DFT results

With r2SCAN+rVV10, we obtain for NaAlC₂N₄ in C2/m a static permittivity of 7.2.
With r2SCAN+rVV10, we obtain for LiPO₃ in P6₄ a static permittivity of 4.7.
Calculations on BiCs₂Cl₃F₂ in Cmcm with r2SCAN+rVV10 yield a static permittivity of 11.1.
With DFT (r2SCAN), we obtain for ZrSr₂O₄ in Pbca a static permittivity of 25.7.